Calculations on NaScO2 (space group R-3m) with hybrid DFT (HSE06) yield a calculated lowest direct bandgap of 3.329 eV.

With HSEsol, we obtain for tetragonal Ge1 O3 Ti1 (space group P4mm, tetragonal) (at 8 gigapascals) a calculated lowest direct bandgap of 3.719 eV and a hole effective mass (harmonic mean over directions) of 0.531 m_0.